Ba2ZnO3 (space group C2/c); r²SCAN0; static dielectric constant: 17
α-CoV<sub>2</sub>O<sub>6</sub>; r²SCAN+U, with HSE06's ε∞; static dielectric constant: 14